monoclinic HfO2 [P21/c, #14], complex of a H interstitial defect and a Nb dopant on a Hf site, charge -1, C1 symmetry; RPBE at r2SCAN's lattice; H–Nb bond length at the defect 1.788 Å